Computed values

Formula	Symmetry	System	Theory	Remark	Result
reaction Mo((CH3)3CN)2(CH3)Cl* → Mo((CH3)3CN)2Cl* + CH3* on Mo(110)	-	-	RPBE//rev-vdW-DF2	this method puts whole depositions too far uphill; a ligand is bound by another atom than usual	energy of reaction with all species adsorbed separately -0.72 eV
α-cristobalite SiO2(101) with 4.9 F per nm²	-	recoil ejection of F from the surface, kick 25° from the outward normal at a random open azimuth to the F atom, which has 1 F-Si bond to the surface and is outermost, 1.63 nm² cell at 0 K, one trajectory after a recoil of 8.116 eV	r2SCAN molecular dynamics	-	magnetization integrated over the atomic spheres of the F at 7.41 fs 0.00 μB; magnetization integrated over the atomic spheres of the F at 15.56 fs 0.00 μB; magnetization integrated over the atomic spheres of the F at 26.57 fs 0.49 μB; magnetization integrated over the atomic spheres of the F at 43.82 fs 0.62 μB; magnetization integrated over the atomic spheres of the F at 61.56 fs 0.62 μB
gas-phase ion-pair formation e⁻ + SiH3(SiMe3) → SiH3⁻ + SiMe3⁺ + e⁻	-	-	B2GP-PLYP-D3(BJ)//ωB97X-D3(BJ)	not checked against measurements	0 K thermochemical threshold energy 8.23 eV
gas-phase dissociative ionization e⁻ + SiMe2(iPr) → SiMe(iPr) + CH3⁺ + 2 e⁻	-	-	PBE0-D3(BJ)//ωB97X-D3(BJ)	not checked against measurements	0 K thermochemical threshold energy 12.84 eV
RhAl	Pm-3m, cubic	Ni_Al center	RPBE	not checked against measurements; it's magnetic in only some functionals	formation energy relative to the most stable Ni site in the extreme Rh-rich limit, where a native defect has zero formation energy 0.00 eV; formation energy relative to the most stable Ni site in the extreme Al-rich limit, where a native defect has zero formation energy 1.88 eV; E_f − E_f,min for Ni sites at mid-range chemical potentials 0.37 eV
diffusion of the Ni self-interstitial along the Σ9 (221)[1-10] symmetric tilt grain boundary in CsCl-type NiAl	-	-	GGA-PBEsol	not checked against measurements; a path might leave an antisite behind	migration energy along [1-10] 1.58 eV
bare Si(100), with buckled dimers (p(2×2))	-	Cl atom (bonded to Si of the surface; one of 2 alike) of reacted ZrCl4 (split into Cl2Zr (on Si) and 2 × Cl (on Si)), coverage 0.85 per nm²	HSE06 ΔSCF on r2SCAN+rVV10 geometries	its lab check passed, but had no case like this; other products may be lower	binding energy Eb of the chlorine 2p3/2 level with respect to the vacuum level of the surface without adsorbates (calibrated to one measured line) 203.84 eV
gaseous Ga(OEt)⁺	-	doublet, cation of: ethoxogallium	ωB97X-D3(BJ)	-	Ga–O interatomic distance 2.219 angstrom